Simulation summary

[LDA] α-GeTe (R3m), +1.6% biaxial strain in the (11-20) plane, other dimensions held: softest optical mode frequency at q = 0 (negative if unstable) = 86.31 1/cm